Simulation summary

At the RPBE level, a Ga dangling bond (backed by three N) near the interface of SiO2 on the polar faces of Al0.25Ga0.75N (0.6 Å into the Al0.25Ga0.75N from interface 1, the metal face, (0001), of Al0.25Ga0.75N against SiO2, total charge 0, reaction: Ga• + H2O → Ga-OH + H) (remark: one path at one site in one model; the released atom ends up bonded, not free; more than one step, with one saddle converged; not checked against measurements) shows an apparent reaction barrier measured from the isolated neutral dangling bond and gaseous H2O of 0.18 eV.